Calculated properties

compound & symmetry & functional & result \\
\hline
N3 Sb1 Sr2 & Cmc2$_1$ & a learned potential, on a structure that the potential relaxed and DFT didn't & MLIP-relaxed volume (no DFT relaxation) 18.94 A^3/atom; MLIP formation energy (MLIP-relaxed structure, no DFT relaxation) -0.495 eV atom⁻¹; MLP-predicted formation energy with respect to competing phases for a structure relaxed by the MLP only, without DFT 136 meV per atom \\
In1 Na1 Pd1 & Cmcm & r²SCAN & E$_f$ -0.4 eV atom⁻¹ \\
Na2BaCu2As2 & Pm & r²SCAN & magnetization M 0.0 μB per atom \\
Li5 Pb1 Zn4 & I4$_1$/a & r²SCAN & volume per atom 16 A^3/atom \\
K2OsO4 & Amm2 & r²SCAN & magnetization M 0.0 μB per atom \\
LiMnFeF6 & R3 & r2SCAN+U & magnetization M 0.0 μB per atom \\
Cu2 I6 In1 Na1 & Cm & r2SCAN+rVV10 & magnetization M 0.0 μB per atom \\
Cu1 Ge1 Y1 & P6$_3$mc & PBE & E$_f$ -0.7 eV atom⁻¹ \\
Cr1 F7 Na1 Zr1 & Cmcm & r2SCAN+U & crystal density 3.48 g/cm^3; ΔE vs. competing phases 92 meV per atom \\
I1 P1 Sn2 & R$\bar{3}$m & r²SCAN & magnetization M 0.0 μB per atom \\
CdAl2GeN4 & I-4 & r2SCANh & E$_f$ -0.8 eV atom⁻¹ \\
Ag1 Cr4 O14 Tl3 & C2/c & r2SCAN+rVV10 & E$_f$ -1.6 eV atom⁻¹ \\
Br4 Cr1 In2 & Cmce & r2SCAN+rVV10 fit to orders, Monte Carlo & T$_C$ (energy-mapping method) 302 K \\
cesium hexafluorogermanate & Fm$\bar{3}$m & r²SCAN & E$_f$ -3.0 eV atom⁻¹ \\
Lu1 Mn5 Te8 & P3m1 & HSE06 & theoretical smallest direct gap 0.96 eV \\
Cd1 Cl4 Mn1 & Fdd2 & r2SCAN+U+rVV10 & highest magnetic moment on any atom 4.49 Bohr magnetons; μ$_{0M}$ 0.00 T; FM stabilisation energy against the most favourable competing order -15 meV per magnetic atom \\